formula; space group; system; method; remark; result
baddeleyite-type HfO2; -; yttrium on the hafnium site (Y(Hf)), charge 0, spin 1/2, about C1 symmetry, nucleus: Y with 7 O at 2.16 to 2.37 Å, part of the defect, 2.37 Å from the atom with the most spin; HSE; a lower, rearranged state exists; "local spin population from Voronoi analysis -0.005 electrons; spin-up minus spin-down s occupation in the atom's PAW sphere -0.001 electrons; atomic p spin population ρ_p (PAW sphere) -0.003 electrons; d contribution to the site's PAW-sphere spin magnetisation -0.006 electrons"
NO adsorbed on bare Si0.5Ge0.5(100), with buckled dimers (p(2×2)); -; coverage 0.82 per nm², intact; RPBE-D3//r2SCAN+rVV10; "the same calculation in r2SCAN+rVV10 missed its lab check; one random arrangement of the alloy; at best metastable, as a reacted form is lower in r2SCAN+rVV10; a bond of the surface opens"; adsorption energy (negative if bound) -0.72 eV
4H-SiC; P63mc; F on C's site next to N on C's site, 4H polytype, charge +1, spin 1/2, on the hexagonal site of C and the quasi-cubic site of C, about C1 symmetry, nucleus: F with 1 Si at 1.61 Å, part of the defect, 2.24 Å from the atom with the most spin; PBEsol on HSE06 geometries; "this charge is never the stable one; in a test radical the isotropic part was over 25% off the all-electron value"; "a_iso(¹⁹F) 162 MHz; ¹⁹F axial hyperfine parameter (A∥ − a_iso)/2 38.6 MHz"
gas-phase dissociative electron attachment e⁻ + MoO2Cl(OEt) → MoOCl(OEt)⁻ + O; -; -; r2SCAN-D4//ωB97X-D3(BJ); not checked against measurements; 0 K thermochemical threshold energy 5.30 eV
Si2H6/(2×2)-O/Ir(111) with a quarter monolayer of fcc-site O; -; coverage 0.98 per nm², reacted: split into SiOH (with O from the surface, on Ir), 4 × H (on Ir) and SiH (on Ir and O), 4 Si-H and 1 Si-Si bonds opened; r2SCAN+rVV10; -; "shortest adsorbate–surface Si–Ir distance 2.36 Å; shortest adsorbate–surface Si–O distance 1.68 Å; shortest adsorbate–surface H–Ir distance 1.59 Å"
polar orthorhombic (Pca21) HfO2 with Si on 6.25% of the cation sites; -; (001) film at -3% biaxial strain, one quasi-random Hf30Si2O64 cell, uniform polarization reversal with oxygen crossing the cation planes, through Pbcm; r2SCAN+rVV10; -; "average relative displacement of anions and cations on polarization reversal 0.728 Å; Z* of an anion averaged over its travel -1.99 e"
SiH2Cl adsorbed on the Rh (211) facet; -; -; rev-vdW-DF2; "a bond is so stretched that an adsorbate may be little more than its pieces; some starts fell apart, so it may be short-lived"; "Bader net charge Q_ads 0.43 e; adsorbate-induced work function change, one adsorbate per 1.07 nm² -0.02 eV; highest harmonic vibrational frequency of the adsorbate 2131 1/cm"
NH2 + O → NH + OH reaction with all species adsorbed on Al/Co-terminated CoAl(110); -; -; harmonic transition-state theory on RPBE//rev-vdW-DF2; -; lg(k_rev/s⁻¹) at 300 °C, site-normalised, unit coverages 6.9
non-crystalline Ga-Zn oxide of metal composition Ga:Zn = 1:1; -; "Zn atom (with a share of the trapped electrons; neighbours O at 2.02, 2.03 and 2.47 Å; nearest metal Zn at 2.41 Å; 2.78 Å from the defect) at interstitial H (charge -1; as a hydroxyl; nearest metals Ga at 2.5 Å, Ga at 2.5 Å, Zn at 2.5 Å, Zn at 2.6 Å and Zn at 2.8 Å)"; r2SCAN ΔSCF; "not checked against measurements; a learned potential made the glass; metals trap two of the electrons, and in HSE06 such forms are almost never as stable as charge +1; without the cell's charged background, about 0.2 eV higher per unit of positive charge"; XPS chemical shift ΔE_b of the Zn 2p level relative to its mean in the defect-free film -0.14 eV
Si-O bond-breaking step in the wet etch of Si(CH3)(OH)2-OSiH3 (low-k organosilicate glass cluster model) by aqueous HF with H3PO4; -; with 3 extra water molecules treated explicitly, 1 mol L⁻¹ preassembled etchant, via an associative pathway; r2SCAN-D4/SMD//B3LYP-D4; "this method missed its lab check; the change with temperature is unreliable"; "log10 of the Eyring rate constant per bond (s⁻¹) at 80 °C and 1 M preassociated etchant 2.7; log10 of the Eyring rate constant per bond (s⁻¹) at 160 °C and 1 M preassociated etchant 2.5"
amorphous In-Ga oxide (In:Ga = 1:1); -; "metal with a share of the trapped electrons at interstitial H (charge -1; with two electrons trapped on metals)"; HSE06 ΔSCF on r2SCAN geometries; "not checked against measurements; a learned potential made the glass; without the cell's charged background, about 0.2 eV higher per unit of positive charge; some sites may ionize in a larger cell; some sites aren't minima in HSE06; most sites include a lasting rearrangement of the glass; most sites are probably less stable than at charge +1"; "mean In 3d core-level binding-energy shift over 23 In sites (relative to the In mean in the defect-free film) -0.60 eV; lower end of the range of In 3d binding-energy shifts ΔE_b at 23 In sites (zero at the In mean of the film without defects) -1.05 eV; maximum ΔE_B(In 3d) over 23 In-occupied sites, referenced to the mean for In in the defect-free film -0.14 eV; avg. ΔBE(In 3d) (5 sites bonded to 3 O, vs. mean In BE of the defect-free film) -0.69 eV; avg. ΔBE(In 3d) (9 sites bonded to 4 O, vs. mean In BE of the defect-free film) -0.57 eV; avg. ΔBE(In 3d) (8 sites bonded to 5 O, vs. mean In BE of the defect-free film) -0.59 eV"
amorphous In-Zn oxide (In:Zn = 1:3); -; O atom (neighbours Zn at 1.95 Å (which has 4 O), Zn at 1.98 Å (4 O), In at 2.08 Å (6 O), In at 2.08 Å (6 O)), defect-free, quenched sample 3, 1 eV broadening, energy scale calibrated to ZnO's measured peak; LAK with a full core hole on r2SCAN geometries; "not checked against measurements; a learned potential made the glass"; absorption cross-section at the only O K-edge peak 1.23 Mb
a-SiO2 slab with 4.1 surface OH per nm²; -; "reaction [C5H13O2Si]* + Ru(chd)(CO)3 → [C5H13O2Si]Ru(chd)(CO)2* + CO (Ru(chd)(CO)3 = tricarbonyl(1,3-cyclohexadiene)ruthenium) at a full inhibitor layer of trimethoxy(propyl)silane (bound by Si(nPr)(OMe)3 + H* → SiC5H13O2* + CH4O; 2.8 per nm²), supercell area of 1.45 nm²"; ωB97M-V//r2SCAN+rVV10; "not checked against measurements; an unconfirmed saddle; one patch of a glass that a learned potential made; the slab has a lower form"; "transition-state level, with the zero of energy at the separated reactants 1.14 eV; activation energy E_a referenced to the adsorbed state 1.80 eV"
AB-type thermal ALD process (A = CpRh(CO)2, B = SiH3Cl) for RhSi on Si-terminated RhSi(011) in the MnP structure (lattice constants b < a < c); -; doses: 10 Pa for 2 s then 100 Pa for 10 s, with 5 s purges; a mean-field microkinetic model on RPBE//rev-vdW-DF2 (worse than guessing on published processes); "this model missed its lab check; the model has no sink for the precursor's carbon, so any that stays limits growth; some by-products' volatility is assumed; no growth of RhSi; that may be false, as this functional puts deposition too far uphill; not yet steady"; "net growth per cycle (GPC) of Rh at 200 °C 0.00 atoms/nm²; net growth per cycle (GPC) of Si at 200 °C 0.00 atoms/nm²"
substrate-free ZrO2 film 5 cation layers thick, cut parallel to the (-111) plane of the monoclinic P21/c crystal; -; NH3 uptake: 1 per 44 Å² per face; r2SCAN+rVV10; not checked against measurements; "mean effective coordination number CN_eff for cation plane 1 from the top surface and its counterpart from the bottom surface 6.1; mean effective coordination number CN_eff for cation plane 2 from the top surface and its counterpart from the bottom surface 6.8; mean effective coordination number CN_eff for cation plane 3 from the top surface and its counterpart from the bottom surface 6.7"
Ti at the fcc Cu Σ13 (510)[001] symmetric tilt boundary; -; solute concentration at the boundary of 1 atom/0.98 nm²; GGA-PBEsol; the same calculation in r2SCAN missed its lab check; segregation energy at the preferred site with respect to the substitutional position in bulk Cu (negative = exothermic) -0.82 eV
gaseous aluminium tribromide (AlBr3); -; "Br atom (bonded to Al; one of 3 alike), molecule in vacuo"; HSE06 ΔSCF on r2SCAN+rVV10 geometries; its lab check passed, but lacked some of these elements; "Br 3d5/2 XPS binding energy on the vacuum scale with single-line experimental calibration 76.44 eV; Br 3d5/2 binding energy minus that of Br bonded to H in gaseous HBr -0.92 eV"
the reaction HCN* → CH* + N* on Si-terminated TaSi2(10-12); -; -; harmonic transition-state theory on rev-vdW-DF2; this method missed its lab check on barriers; "log₁₀ of the forward rate constant k_f (s⁻¹) at 200 °C 4.4; log₁₀ of the forward rate constant k_f (s⁻¹) at 300 °C 5.9; log₁₀ of the forward rate constant k_f (s⁻¹) at 400 °C 7.0; log10 of the probability of reaction per surface impingement from the gas at 300 °C 0.0"
pristine α-Al2O3(0001); -; etch step PF3(g) → F (on 1 Al) + PF2 (on 1 Al and 1 O) (PF3 breaking its P-F bond), in-plane cell area of 1.37 nm²; r2SCAN+rVV10; -; fluorine–phosphorus separation in the transition state for the bond that breaks 1.86 Å
bare MgO(100); -; ligand transfer O* + SOCl2 → O-SOCl* + Cl*, which hands Cl to a top Mg atom (originally bonded to 5 O), 1.41 nm² cell; rev-vdW-DF2//r2SCAN+rVV10; "not checked against measurements; a lower path may exist; its electronic state is in doubt; the ligand ends on another atom; the saddle may be that of another motion"; "activation energy E_a, referenced to the adsorbed state 0.93 eV; relative energy of the transition state, with the separated reactants as zero 0.09 eV; reverse barrier (from the adsorbed state) 1.64 eV; E_a,overall (largest rise from any state to a later one) 0.93 eV"
O vacancy near the interface of SiO2 on polar GaN surfaces; -; N-face (000-1) GaN/a-SiO2 interface 2, site 2.7 Å into the SiO2, bonded to 2 Si; r²SCAN; "one site in one model; one charge is only metastable; not converged with the cell's size; the same calculation in HSE06 missed its lab check"; "+2/+1 CTL relative to the GaN VBM 3.33 eV; +2/0 CTL relative to the GaN VBM 2.64 eV"
cubic RhAl; Pm-3m; randomly distributed Rh vacancies, 2.8 defects per 100 lattice sites, i.e. 6% of the Rh sublattice; GGA-PBEsol; -; DOS at E_F 0.23 states/(eV atom)
amorphous oxide with a metal composition of In:Ga:Zn = 1:1:2; -; "Zn atom (bonded to 4 O; 2.91 Å from the defect) at interstitial H (charge -1; as a hydroxyl; nearest metals Zn at 2.3 Å, Zn at 2.5 Å, Zn at 2.6 Å, In at 2.9 Å and Zn at 2.9 Å)"; LAK on r2SCAN geometries; "such values missed their lab check; a learned potential made the glass; it may ionize in a larger cell; metals trap two of the electrons, and in HSE06 such forms are almost never as stable as charge +1; includes a lasting rearrangement of the glass"; ⁶⁷Zn NMR quadrupolar coupling parameter C_Q 19.2 MHz
Si(100)-(2×1), with one H on each dimer atom; -; "Zn atom (in CH3Zn; bonded to C, and to Si of the surface) of reacted ZnMe2 (split into CH3Zn (on Si) and CH3 (on Si)), coverage 0.85 per nm²"; HSE06 ΔSCF on r2SCAN+rVV10 geometries; "its lab check passed, but had no case like this; its calibration, in a metal, may not carry over; other products may be lower"; Zn 2p3/2 core ionization energy (relative to the vacuum level of the surface with no adsorbate, calibrated using one experimental peak) 1027.34 eV
Cl atom adsorbed on the Mo(110) surface; -; -; optB88-vdW//rev-vdW-DF2; the same calculation in rev-vdW-DF2 missed its lab check on binding energies; "ΔG_ads (harmonic approximation, 200 °C, 10 Pa) -3.35 eV; ΔG_ads (harmonic approximation, 300 °C, 10 Pa) -3.14 eV; ΔG_ads (harmonic approximation, 400 °C, 10 Pa) -2.93 eV"
SiI2 adsorbed on the Ni/Si-terminated NiSi(111) surface; -; -; rev-vdW-DF2; "this method missed its lab check; the surface itself rearranges; a bond is so stretched that an adsorbate may be little more than its pieces; some starts fell apart, so it may be short-lived"; "adsorption energy E_ads (negative = bound) -2.76 eV; reaction energy to form it from the gases HI, SiH4 and H2 -2.84 eV"
amorphous In-Ga-Zn oxide (In:Ga:Zn = 4:2:3); -; "O atom (neighbours Ga at 1.86 Å (which has 4 O), Ga at 1.94 Å (6 O), Zn at 1.98 Å (4 O), In at 2.40 Å (6 O); 3.49 Å from the defect) at interstitial H (charge -1; as H on metal; nearest metals Zn at 1.7 Å, In at 2.0 Å, Ga at 2.5 Å, Zn at 3.0 Å and In at 3.1 Å)"; r²SCAN; "not checked against measurements; a learned potential made the glass; usually not the lowest form at this charge; includes a lasting rearrangement of the glass; without the cell's charged background, about 0.2 eV higher per unit of positive charge; with the core hole its sign may differ"; "initial-state O 1s core-level binding energy shift relative to the O average in the defect-free film 0.22 eV; initial-state ΔBE(O 1s) vs. the same atom without the defect -0.49 eV"
the gas-phase dissociative ionization e⁻ + AlMeI → AlI + CH3⁺ + 2 e⁻; -; -; B2GP-PLYP-D3(BJ)//ωB97X-D3(BJ); not checked against measurements; 0 K thermochemical threshold energy 11.26 eV
cubic IrAl; Pm-3m; chemical (antisite) disorder, S_LRO = 0.75, versus 1 for the ordered crystal and 0 for random site occupancy; GGA-PBEsol; a cell changed shape, which a film might not allow; "root mean square deviation (RMSD) of atomic positions from the lattice sites 0.24 Å; largest principal strain against the perfect crystal at equal volume (in any cell, uncertain by up to 2 points) 6.6 %"
zb-Al0.75Sc0.25N:Ge with Ge on 12.5% of cation sites and compensating cation vacancies on 4.17%; -; cell and ions relaxed to zero stress, single Al28Sc12Ge6N48 SQS cell; r2SCAN+rVV10; not checked against measurements; energy above the wurtzite phase 92.0 meV per formula unit
reaction of Si(OH)2(CH3)(OSiH3) with NH3 in water to give Si(OH)2(CH3)(NH2) and SiH3(OH); -; un-ionized molecules at 1 M in pure water, without explicit solvation; ωB97M-V/C-PCM//B3LYP-D4; checked against only a few measurements; Gibbs free energy of reaction at 25 °C 60.2 kJ mol⁻¹
the gas-phase dissociative ionization e⁻ + AlEtCl2 → AlEtCl⁺ + Cl + 2 e⁻; -; -; CCSD(T)//ωB97X-D3(BJ); not checked against measurements; 0 K thermochemical threshold energy 11.96 eV